Computed values

InGaZnO₄ (R3m) containing 1.4×10²¹ cm⁻³ of La_In defects (11.1% of In sites), crystal with Ga and Zn in separate layers, periodic array of neutral dopants, at the undoped r2SCAN lattice, no spin-orbit coupling by DFT (r2SCAN) (remark: not checked against measurements) → calculated band gap of the undoped host 1.749 eV, calculated gap between the doped cell's filled and empty bands (at the sampled k-points) 1.906 eV
AlN (space group P63mc) doped with 1.3×10²¹ cm⁻³ C (2.78% of the Al sublattice), periodic array of neutral dopants, at the undoped r2SCAN lattice, site symmetry m, no spin-orbit coupling by HSE06 on r²SCAN geometries (remark: not checked against measurements) → calculated band gap of the undoped host 5.582 eV, calculated gap between the doped cell's filled and empty bands (at the sampled k-points) 2.435 eV
AlN (P63mc) with Y on 2.78% of the Al sites (1.3×10²¹ cm⁻³), periodic array of neutral dopants, at the undoped r2SCAN lattice, no spin-orbit coupling by LAK on r²SCAN geometries (remark: not checked against measurements) → calculated band gap of the undoped host 5.365 eV
InSb (F-43m) with Ge on 6.25% of the In sites (9.0×10²⁰ cm⁻³), periodic array of neutral dopants, at the undoped r2SCAN+rVV10 lattice, no spin-orbit coupling by TASK on r²SCAN geometries (remark: not checked against measurements) → calculated band gap of the undoped host 0.421 eV
orthorhombic Pmc2₁ MgZnO₂ with Si at 2.6×10²¹ cm⁻³ on 12.5% of Zn sites, ordered alloy, periodic array of neutral dopants, at the undoped r2SCAN lattice, site symmetry m, no spin-orbit coupling by DFT (r2SCAN) (remark: not checked against measurements) → calculated band gap of the undoped host 2.657 eV
In-doped cubic ZnS (F-43m) with 1.56% of the Zn sites substituted (4.0×10²⁰ cm⁻³), periodic array of neutral dopants, at the undoped r2SCAN lattice, no spin-orbit coupling by LAK on r²SCAN geometries (remark: not checked against measurements) → calculated band gap of the undoped host 3.191 eV, calculated gap between the doped cell's filled and empty bands (at the sampled k-points) 0.358 eV
BP (F-43m) at a substitutional Sn doping level of 6.7×10²⁰ cm⁻³ (B-site dopant fraction x = 1.56%), periodic array of neutral dopants, at the undoped r2SCAN lattice, no spin-orbit coupling by LAK on r²SCAN geometries (remark: not checked against measurements) → calculated band gap of the undoped host 1.768 eV
4H polytype of SiC (P6₃mc) in which thallium occupies 1.56% of the carbon sites (7.6×10²⁰ dopants per cm³), periodic array of neutral dopants, site beside 4 Si (hexagonal), at the undoped r2SCAN lattice, site symmetry 3m, no spin-orbit coupling by HSE06 on r²SCAN geometries (remark: not checked against measurements) → calculated band gap of the undoped host 3.136 eV
4H polytype of SiC (P6₃mc) with vanadium substituted for 6.25% of its silicon atoms (3.0×10²¹ dopants per cm³), periodic array of neutral dopants, site beside 4 C (quasi-cubic), at the undoped r2SCAN lattice, no spin-orbit coupling by HSE06 on r²SCAN geometries (remark: not checked against measurements) → calculated band gap of the undoped host 3.137 eV, calculated change in the band gap on doping (between the host-like band edges) 0.112 eV
Ta-doped α-Ga₂O₃ (R-3c) with 6.25% of the Ga sites substituted (2.6×10²¹ cm⁻³), periodic array of neutral dopants, at the undoped r2SCAN lattice, no spin-orbit coupling by HSE06 on r²SCAN geometries (remark: not checked against measurements) → calculated band gap of the undoped host 4.616 eV
γ-InSe (R3m) with 6.25 % of the Se atoms substituted by Br, i.e. 1.1×10²¹ Br per cm³, bulk layered crystal, periodic array of neutral dopants, site beside 3 In (in its layer's upper half, along z), at the undoped r2SCAN+rVV10 lattice, site symmetry 3m, no spin-orbit coupling by LAK on r²SCAN+rVV10 geometries (remark: not checked against measurements) → calculated band gap of the undoped host 1.149 eV
Te-site-doped 2H-MoTe₂ (P63/mmc) with an atomic ratio I/(Te + I) of 1% (2.6×10²⁰ cm⁻³), bulk layered crystal, periodic array of neutral dopants, at the undoped r2SCAN+rVV10 lattice, no spin-orbit coupling by r²SCAN on r²SCAN+rVV10 geometries (remark: not checked against measurements) → calculated band gap of the undoped host 0.879 eV
cubic BN (F-43m) with Ge on 6.25% of the N sites (5.3×10²¹ cm⁻³), periodic array of neutral dopants, at the undoped r2SCAN lattice, site symmetry -43m, no spin-orbit coupling by DFT (r2SCAN) (remark: not checked against measurements) → calculated band gap of the undoped host 4.990 eV
InSb (F-43m) at a substitutional S doping level of 4.5×10²⁰ cm⁻³ (Sb-site dopant fraction x = 3.12%), periodic array of neutral dopants, at the undoped r2SCAN+rVV10 lattice, no spin-orbit coupling by TASK on r²SCAN geometries (remark: not checked against measurements) → calculated band gap of the undoped host 0.403 eV
SiGe (F-43m) at a substitutional S doping level of 7.3×10²⁰ cm⁻³ (Ge-site dopant fraction x = 3.12%), ordered alloy, periodic array of neutral dopants, at the undoped r2SCAN lattice, site symmetry -43m, no spin-orbit coupling by HSE06 on r²SCAN geometries (remark: not checked against measurements) → calculated band gap of the undoped host 1.091 eV
zinc-blende SiC (3C, F-43m) with 3.12% V substitution on the C sublattice (1.5×10²¹ dopants/cm³), periodic array of neutral dopants, at the undoped r2SCAN lattice, site symmetry 3m, no spin-orbit coupling by HSE06 on r²SCAN geometries (remark: not checked against measurements) → calculated band gap of the undoped host 2.223 eV, calculated gap between the doped cell's filled and empty bands (at the sampled k-points) 0.606 eV